| Compound | System | Functional | Spin population summed over all Al atoms [electrons] | Spin population summed over all N atoms [electrons] | Spin population summed over all Tc atoms [electrons] |
|---|---|---|---|---|---|
| AlN | Tc substitutional on Al (TcAl), charge q = +2, electron spin 1, symmetry ≈ C_3v | PBEsol on HSE06 geometries | 0.16 | 0.52 | 1.32 |